When a head-to-tail 90° (101) domain wall in tetragonal PbTiO$_3$ containing a substitutional N_O defect (charge -1, defect at (0.5, 0.5, 0) of the non-polar parent's cell, one defect per 89 Å² of wall) is calculated with r2SCAN+rVV10 (remark: not checked against measurements; a lower bound), the barrier for the same area of wall without the defect is 0.043 eV.
When substitutional Mg on the Ti site at the 180° domain wall lying in the (100) plane of tetragonal BaTiO$_3$ (with a and b clamped to SrTiO3, charge -2, defect at (0.5, 0.5, 0.5) of the non-polar parent's cell, one defect per 65 Å² of wall, wall moving held flat) is calculated with r2SCAN+rVV10 (remark: not checked against measurements), the barrier for the same area of wall without the defect is 0.321 eV.